DFT results

Formula, System, Functional, Remark, Result
the reaction AlH3(N(CH3)3)* → AlH2(N(CH3)3)* + H* on Rh(111) precovered with 1.9 acac per nm², "1.57 nm² cell, acac: acetylacetonate", harmonic transition-state theory on optB88-vdW//rev-vdW-DF2, "the same calculation in rev-vdW-DF2 missed its lab check on clean surfaces' barriers; it may split as it lands; may be too fast, as any rise to the separated fragments isn't counted", log10 k_fwd (s⁻¹) at 200 °C 12.3; log10 k_fwd (s⁻¹) at 300 °C 12.5; log10 k_fwd (s⁻¹) at 400 °C 12.6
fragmentation of the Si(CH₃)₃(OC(CH₃)(CHC(CH₃)(O))) adsorbate into surface-bound Si(CH₃)₂(OC(CH₃)(CHC(CH₃)(O))) and CH₃ species on the nickel (111) surface, -, harmonic transition-state theory on r²SCAN+rVV10//rev-vdW-DF2, the same calculation in rev-vdW-DF2 missed its lab check on barriers, "log10 k_fwd (s⁻¹) at 200 °C 0.5; log10 k_fwd (s⁻¹) at 300 °C 2.5; log10 k_fwd (s⁻¹) at 400 °C 3.9; log10 of the reverse reaction rate per site in s⁻¹ at unit coverages and 300 °C -0.3; log10 γ at 300 °C, γ = reaction probability per gas-surface collision 0.0"
reaction Mo((CH3)3CN)2(N(CH3)2)2* → Mo((CH3)3CN)(N(CH3)2)2* + (CH3)3CN* on Si-terminated Mo3Si(110), -, harmonic transition-state theory on optB88-vdW//rev-vdW-DF2, "the same calculation in rev-vdW-DF2 missed its lab check on barriers; the barrier may be far too high, as the path may not begin at the reactant's lowest pose", log10 k_fwd (s⁻¹) at 200 °C -2.3; log10 k_fwd (s⁻¹) at 300 °C 0.2; log10 k_fwd (s⁻¹) at 400 °C 2.0
the reaction Ni(acac)2* → Ni(CH3C(O)CC(CH3)O)(acac)* + H* on Al/Ni-terminated NiAl(110) precovered with 11.0 H per nm², "1.64 nm² cell, acac: acetylacetonate", harmonic transition-state theory on RPBE//rev-vdW-DF2, "may be too fast, as any rise to the separated fragments isn't counted; the reactant is unbound in this method, so this means little", log10 k_fwd (s⁻¹) at 200 °C -17.3; log10 k_fwd (s⁻¹) at 300 °C -12.2; log10 k_fwd (s⁻¹) at 400 °C -8.6
reaction Ru(cymene)(chd)* + O* → Ru(cyclo[CH2CHCHCHCHCH])(cymene)* + OH* on Ru(10-15) precovered with 5.9 O per nm², "1.69 nm² cell, chd: 1,3-cyclohexadiene, cymene: p-cymene", harmonic transition-state theory on rev-vdW-DF2, "this method missed its lab check on clean surfaces' barriers; the layer rearranges into a higher form than its reference, and a lower one may exist; an adsorbate's ring lies on the surface, and has nearly left its metal; an adsorbed state may be short-lived; it may split as it lands; the barrier may be far too high, as the path may not begin at the reactant's lowest pose; the search may have missed a lower arrangement of the layer; may be too fast, as any rise to the separated fragments isn't counted", "log10 of the forward rate coefficient in s⁻¹ per surface site at 200 °C, for unit coverages of the reactants -2.0; log10 of the forward rate coefficient in s⁻¹ per surface site at 300 °C, for unit coverages of the reactants 0.6; log10 of the forward rate coefficient in s⁻¹ per surface site at 400 °C, for unit coverages of the reactants 2.5"
"SiH₂I₂(ads) → SiH₂I(ads) + I(ads) on NiSi₂(111) (Si termination, Ni precoverage 15.6 nm⁻²)", 1.15 nm² cell, harmonic transition-state theory on r²SCAN+rVV10//rev-vdW-DF2, the same calculation in rev-vdW-DF2 missed its lab check on clean surfaces' barriers; an adsorbed state may be short-lived; it may split as it lands, log10 k_fwd (s⁻¹) at 200 °C 12.4; log10 k_fwd (s⁻¹) at 300 °C 12.4; log10 k_fwd (s⁻¹) at 400 °C 12.4
reaction Hf(CH2)(CH3)Cp2* → Hf(CH3)Cp2* + CH2* on Si-terminated HfSi(210) (axes b < c < a), -, harmonic transition-state theory on rev-vdW-DF2, this method missed its lab check on barriers, log10 k_fwd (s⁻¹) at 200 °C 3.5; log10 k_fwd (s⁻¹) at 300 °C 5.2; log10 k_fwd (s⁻¹) at 400 °C 6.4; log10 of the reverse reaction rate per site in s⁻¹ at unit coverages and 300 °C 2.9
Co(CO)₃(NO)(ads) → Co(CO)₃(ads) + NO(ads) on mixed-terminated (Co/Si) CoSi₂(110), -, harmonic transition-state theory on optB88-vdW//rev-vdW-DF2, the same calculation in rev-vdW-DF2 missed its lab check on barriers; a bond is so stretched that an adsorbate may be little more than its pieces; a ligand is bound by another atom than usual; the saddle has no imaginary mode on a rigid slab; it probably has a faster way to split, log10 k_fwd (s⁻¹) at 200 °C 12.7; log10 k_fwd (s⁻¹) at 300 °C 12.6; log10 k_fwd (s⁻¹) at 400 °C 12.6
reaction H2O* + O* → 2 OH* on Ru/Si-terminated CsCl-type RuSi(110) precovered with 14.4 Si per nm², 0.97 nm² cell, harmonic transition-state theory on r²SCAN+rVV10//rev-vdW-DF2, the same calculation in rev-vdW-DF2 missed its lab check on clean surfaces' barriers; the surface itself rearranges, "log10 of the forward rate coefficient in s⁻¹ per surface site at 200 °C, for unit coverages of the reactants 5.0; log10 of the forward rate coefficient in s⁻¹ per surface site at 300 °C, for unit coverages of the reactants 5.7; log10 of the forward rate coefficient in s⁻¹ per surface site at 400 °C, for unit coverages of the reactants 6.3"
acac(ads) + HCOOH(ads) → Hacac(ads) + HCOO(ads) on Ir(100), "Hacac: acetylacetone (enol), acac: acetylacetonate", harmonic transition-state theory on r²SCAN+rVV10//rev-vdW-DF2, "the same calculation in rev-vdW-DF2 missed its lab check on barriers; the barrier may be too low, as DFT didn't follow the whole path; a lower minimum lies just before the saddle", "log10 of the forward rate coefficient in s⁻¹ per surface site at 200 °C, for unit coverages of the reactants 11.9; log10 of the forward rate coefficient in s⁻¹ per surface site at 300 °C, for unit coverages of the reactants 11.7; log10 of the forward rate coefficient in s⁻¹ per surface site at 400 °C, for unit coverages of the reactants 11.6"
the reaction Al(CH3CH(CH2)CH3)2I* → Al(CH3CH(CH2)CH3)I* + CH3CH(CH2)CH3* on Al/Cu-terminated θ-CuAl2(101), -, harmonic transition-state theory on rev-vdW-DF2, this method missed its lab check on barriers, "log10 k_fwd (s⁻¹) at 200 °C 10.2; log10 k_fwd (s⁻¹) at 300 °C 10.6; log10 k_fwd (s⁻¹) at 400 °C 10.8; log10 of the reverse reaction rate per site in s⁻¹ at unit coverages and 300 °C 7.9; log10 γ at 300 °C, γ = reaction probability per gas-surface collision 0.0"
reaction Ta(Cp)* + H* → Ta* + CpH* on N-terminated ε-TaN(10-11), -, harmonic transition-state theory on rev-vdW-DF2, "this method missed its lab check on barriers; only an estimate, as no saddle converged", "log10 of the forward rate coefficient in s⁻¹ per surface site at 200 °C, for unit coverages of the reactants -31.4; log10 of the forward rate coefficient in s⁻¹ per surface site at 300 °C, for unit coverages of the reactants -23.4; log10 of the forward rate coefficient in s⁻¹ per surface site at 400 °C, for unit coverages of the reactants -17.8; log10 of the reverse reaction rate per site in s⁻¹ at unit coverages and 300 °C -4.8"
the reaction CH3CH2I* → C2H5* + I* on Mo(110) precovered with 8.9 Cl per nm², 1.12 nm² cell, harmonic transition-state theory on r²SCAN+rVV10//rev-vdW-DF2, "the same calculation in rev-vdW-DF2 missed its lab check on clean surfaces' barriers; the barrier may be too high, as the path starts above the reactants' lowest state; the saddle is mainly another motion than the bond's breaking", "log10 k_fwd (s⁻¹) at 200 °C -1.1; log10 k_fwd (s⁻¹) at 300 °C 1.2; log10 k_fwd (s⁻¹) at 400 °C 2.8; log10 of the reactive sticking probability at 300 °C, assuming no blocking by the layer -12.1"
the reaction Hf(CH3O)(MeCp)2(CH3)* → Hf(cyclo[C(CH2)CHCHCHCH])(CH3O)(MeCp)(CH3)* + H* on Hf/N-terminated HfN(100), -, harmonic transition-state theory on optB88-vdW//rev-vdW-DF2, the same calculation in rev-vdW-DF2 missed its lab check on barriers, "log10 k_fwd (s⁻¹) at 200 °C 1.4; log10 k_fwd (s⁻¹) at 300 °C 3.2; log10 k_fwd (s⁻¹) at 400 °C 4.5; log10 γ at 300 °C, γ = reaction probability per gas-surface collision 0.0"
reaction Zr(CH3O)(MeCp)2(CH3)* + H* → Zr(CH3O)(MeCp)(CH3)* + MeCpH* on Al-terminated D023-ZrAl3(110), MeCpH: 1-methylcyclopentadiene, harmonic transition-state theory on rev-vdW-DF2, "this method missed its lab check on barriers; the path may rise further; only an estimate, as no saddle converged", "log10 of the forward rate coefficient in s⁻¹ per surface site at 200 °C, for unit coverages of the reactants -2.7; log10 of the forward rate coefficient in s⁻¹ per surface site at 300 °C, for unit coverages of the reactants 0.1; log10 of the forward rate coefficient in s⁻¹ per surface site at 400 °C, for unit coverages of the reactants 2.1; log10 of the reverse reaction rate per site in s⁻¹ at unit coverages and 300 °C -2.7"
dissociation of adsorbed SiI₂N(CH₃)₂ into adsorbed SiIN(CH₃)₂ and I on Mo/Si-terminated tetragonal MoSi₂(110), -, harmonic transition-state theory on r²SCAN+rVV10//rev-vdW-DF2, the same calculation in rev-vdW-DF2 missed its lab check on barriers; an adsorbate has partly split; no saddle was found on the path, log10 k_fwd (s⁻¹) at 200 °C 12.6; log10 k_fwd (s⁻¹) at 300 °C 12.5; log10 k_fwd (s⁻¹) at 400 °C 12.4; log10 of the reverse reaction rate per site in s⁻¹ at unit coverages and 300 °C 13.1
reaction Ti(N(CH3)2)2Cl2* → Ti(N(CH3)2)Cl2* + N(CH3)2* on Al-terminated Al3Ti(110) precovered with 8.6 Cl per nm², 1.4 nm² cell, harmonic transition-state theory on optB88-vdW//rev-vdW-DF2, "the same calculation in rev-vdW-DF2 missed its lab check on clean surfaces' barriers; the surface itself rearranges; the program warned about an electronic state; may include a further rebuilding of the surface; the layer is metastable; only an estimate, as no saddle converged; may be too fast, as any rise to the separated fragments isn't counted", "log10 k_fwd (s⁻¹) at 200 °C -21.1; log10 k_fwd (s⁻¹) at 300 °C -14.8; log10 k_fwd (s⁻¹) at 400 °C -10.3; log10 of the reactive sticking probability at 300 °C, assuming no blocking by the layer -25.4"
reaction MoH2Cp2* → MoH2(Cp)* + (Cp)* on Mo/N-terminated β-Mo2N(001), -, harmonic transition-state theory on rev-vdW-DF2, "this method missed its lab check on barriers; an adsorbate's ring lies on the surface, and has nearly left its metal; it probably has a faster way to split", log10 k_fwd (s⁻¹) at 200 °C 12.0; log10 k_fwd (s⁻¹) at 300 °C 12.2; log10 k_fwd (s⁻¹) at 400 °C 12.4
"O-transfer step from adsorbed N₂O to the Pt(111) surface, N₂O* → N₂* + O*", -, harmonic transition-state theory on r²SCAN+rVV10//rev-vdW-DF2, the same calculation in rev-vdW-DF2 missed its lab check on barriers, "log10 k_fwd (s⁻¹) at 200 °C 8.3; log10 k_fwd (s⁻¹) at 300 °C 8.9; log10 k_fwd (s⁻¹) at 400 °C 9.4; log10 of the reverse reaction rate per site in s⁻¹ at unit coverages and 300 °C -8.5; log10 γ at 300 °C, γ = reaction probability per gas-surface collision -3.4"
surface reaction Ru(CH₃CH(CH₂)CH₃)Cl(CO)₃(ads) + H(ads) → RuCl(CO)₃(ads) + CH₃CH(CH₃)CH₃(ads) on Al/Ru-terminated RuAl(110), -, harmonic transition-state theory on rev-vdW-DF2, this method missed its lab check on barriers; a ligand is bound by another atom than usual; a much lower path may exist, "log10 of the forward rate coefficient in s⁻¹ per surface site at 200 °C, for unit coverages of the reactants -3.2; log10 of the forward rate coefficient in s⁻¹ per surface site at 300 °C, for unit coverages of the reactants -0.1; log10 of the forward rate coefficient in s⁻¹ per surface site at 400 °C, for unit coverages of the reactants 2.0"
reaction Pt(CH3)3(Cp)* → Pt(CH2)(CH3)2(Cp)* + H* on Si-terminated PtSi(011) (axes b < a < c) precovered with 3.8 N(CH3)2 per nm², 1.58 nm² cell, harmonic transition-state theory on r²SCAN+rVV10//rev-vdW-DF2, "the same calculation in rev-vdW-DF2 missed its lab check on clean surfaces' barriers; may be too fast, as any rise to the separated fragments isn't counted", "log10 k_fwd (s⁻¹) at 200 °C -1.9; log10 k_fwd (s⁻¹) at 300 °C 0.5; log10 k_fwd (s⁻¹) at 400 °C 2.3; log10 of the reactive sticking probability at 300 °C, assuming no blocking by the layer -12.8"
decomposition of chemisorbed or physisorbed SiH₂I to surface-bound SiHI and H on Si/Ti-terminated Ti₅Si₃(0001), -, harmonic transition-state theory on RPBE//rev-vdW-DF2, the program warned about an electronic state, log10 k_fwd (s⁻¹) at 200 °C 8.1; log10 k_fwd (s⁻¹) at 300 °C 9.0; log10 k_fwd (s⁻¹) at 400 °C 9.6; log10 of the reverse reaction rate per site in s⁻¹ at unit coverages and 300 °C 2.1
reaction Al(C2H5)2(Cp)* → Al(C2H5)2* + (Cp)* on Al/Cu-terminated η2-CuAl(001) (axes b < c < a), -, harmonic transition-state theory on RPBE//rev-vdW-DF2, "an adsorbate's ring lies on the surface, and has nearly left its metal; the reactant is unbound in this method, so this means little", log10 k_fwd (s⁻¹) at 200 °C 11.0; log10 k_fwd (s⁻¹) at 300 °C 11.5; log10 k_fwd (s⁻¹) at 400 °C 11.8
reaction W(C6H6)2* + O* → W(C6H6)* + cyclo[CH(O)CHCHCHCHCH]* on W(110), -, harmonic transition-state theory on rev-vdW-DF2, "this method missed its lab check on barriers; only an estimate, as no saddle converged", "log10 of the forward rate coefficient in s⁻¹ per surface site at 200 °C, for unit coverages of the reactants -3.4; log10 of the forward rate coefficient in s⁻¹ per surface site at 300 °C, for unit coverages of the reactants -0.6; log10 of the forward rate coefficient in s⁻¹ per surface site at 400 °C, for unit coverages of the reactants 1.3"
reaction SiCl* → Cl* + Si* on Si-terminated tetragonal WSi2(112) precovered with 14.5 Si per nm², 1.24 nm² cell, harmonic transition-state theory on r²SCAN+rVV10//rev-vdW-DF2, the same calculation in rev-vdW-DF2 missed its lab check on clean surfaces' barriers; the surface itself rearranges; the layer rearranges into a lower form than its reference; the search may have missed a lower arrangement of the layer, log10 k_fwd (s⁻¹) at 200 °C 1.1; log10 k_fwd (s⁻¹) at 300 °C 3.1; log10 k_fwd (s⁻¹) at 400 °C 4.4
reaction Ti(N(CH3)2)2Cl2* → Ti(N(CH3)2)2Cl* + Cl* on Si-terminated C54-TiSi2(111) precovered with 5.1 I per nm², 1.36 nm² cell, harmonic transition-state theory on optB88-vdW//rev-vdW-DF2, "the same calculation in rev-vdW-DF2 missed its lab check on clean surfaces' barriers; the barrier may be too high, as the path starts above the reactants' lowest state; the layer rearranges into a higher form than its reference, and a lower one may exist; may be too fast, as any rise to the separated fragments isn't counted", log10 k_fwd (s⁻¹) at 200 °C 8.1; log10 k_fwd (s⁻¹) at 300 °C 8.8; log10 k_fwd (s⁻¹) at 400 °C 9.3
reaction Al(CH3CH(CH2)CH3)3* + Ni(tmeda)Cl2* → Al(CH3CH(CH2)CH3)3Cl* + Ni(tmeda)Cl* on Al-terminated Ni2Al3(10-11), tmeda: tetramethylethylenediamine, harmonic transition-state theory on RPBE//rev-vdW-DF2, "the barrier may be far too high, as the path may not begin at the reactant's lowest pose; only an estimate, as no saddle converged", "log10 of the forward rate coefficient in s⁻¹ per surface site at 200 °C, for unit coverages of the reactants 9.2; log10 of the forward rate coefficient in s⁻¹ per surface site at 300 °C, for unit coverages of the reactants 10.0; log10 of the forward rate coefficient in s⁻¹ per surface site at 400 °C, for unit coverages of the reactants 10.5; log10 of the reverse reaction rate per site in s⁻¹ at unit coverages and 300 °C 2.3"